Computed values

Within r2SCAN+rVV10, antiperovskite Sr3PbO (Pm-3m) is found to have a net magnetic moment μ of 0.00 μB/atom.
K₂Cu₂PTe (Pmmn, orthorhombic) was studied in r2SCAN+rVV10, where its optical transmission window width above the lowest-energy plasmon equals 0.33 eV, its hyperbolic bandwidth equals 0.99 eV, its chroma C* equals 21, its lightness L* equals 46, its color coordinate a* equals -6 and its b* value equals -20.